Simulation summary

Q: What does LAK on r2SCAN geometries give for an O atom (bonded to 2 In and 1 Zn; 2.56 Å from the defect) at an O vacancy (charge 0; the missing O was bonded to 1 In, 1 Ga and 1 Zn; nearest metals Ga at 1.4 Å, Zn at 1.8 Å, In at 2.2 Å, Zn at 3.0 Å and In at 3.5 Å) in amorphous InGaZnO$_4$ with a low mass density of 5.24 g cm⁻³ (remark: such values missed their lab check; a learned potential made the glass)?
A: The ¹⁷O NMR quadrupolar coupling parameter C_Q is -4.98 MHz.